Calculated properties

When a (001) thin film of dysprosium titanium germanide (DyTiGe) (thickness ~8 Å, Sc replacing the outermost Dy atoms) is calculated with HLE17, the magnetization M is 0.30 μ_B/atom.

When a (100) thin film of manganese germanide (Mn5Ge) (thickness ~7 Å, Fe replacing the outermost Mn atoms) is calculated with DFT-r2SCAN, the magnetization M is 2.16 μ_B/atom.

We ran DFT-r2SCAN on the (100) surface of Fe6Ga2Al [C2/m] (7.9 Å film) (remark: doubtful: the cells may differ in a second way, such as a distortion that only some of them made, so their differences needn't come from the stated change) and found that its magnetization M is 1.73 μ_B/atom.

We ran DFT-PBEsol on a (100)-oriented surface of W-Rh-Co compound WRh2Co [Ama2] (thickness t = 8.5 Å) and found that its magnetization M is 0.23 μ_B/atom.

We ran vdW-DF-C09 on a two-dimensional crystal of rhombohedral CrCl3 (2L) and found that its magnetization M is 0.75 μ_B/atom.

When the Hf-Fe-Ni compound HfFe2Ni3 [Imm2] is calculated with rVV10, the magnetization M is 0.88 μ_B/atom.

We ran DFT-r2SCAN on Mn4C [Pm-3m] and found that its magnetization M is 2.47 μ_B/atom.

When a (100)-oriented surface of vanadium oxide (VO2) [P-1] (thickness t = 13.8 Å) is calculated with DFT-r2SCAN, the magnetization M is 0.33 μ_B/atom.